Calculated properties

| Compound | Method | Remark | Permeation barrier across the sheet relative to the landing site [eV] |
|---|---|---|---|
| h-BN monolayer (free-standing) with a divacancy, plus one N atom | HSE06-D3(BJ) on r2SCAN+rVV10 geometries | r2SCAN+rVV10 missed the one such barrier measured; bonds of the sheet break open; the top is no saddle, but the path's highest minimum; only between two bound sites, not for getting free; leaving the opening costs more; changing places with one of the sheet's atoms may be far easier; partly strain, at r2SCAN+rVV10's lattice constant | 0.00 |